Computed values

Formula & System & Theory & Remark & Reaction energy for uptake of the ligand [eV] \\
\hline
bare rutile GeO2(110) & reaction Ge(acac)* + Hacac(g) → Ge(acac)2* + H* (on O) at a top Ge atom (originally bonded to 5 O), 1.43 nm² cell & HSE06-D3(BJ)//r2SCAN+rVV10 & not checked against measurements; a state may be metastable; sensitive to the slab's thickness & 0.25 \\